Simulation summary

EtCp elimination from Al(N(CH3)2)2(EtCp)* to Al(N(CH3)2)2* + EtCp* on the Al-terminated NiAl(100) slab by rev-vdW-DF2 (remark: this method missed its lab check; the barrier may be far too high, as the path may not begin at the reactant's lowest pose; an earlier saddle may be higher; no saddle was found on the path) -> apparent barrier along the proposed path, referenced to the gas-phase reactant -3.76 eV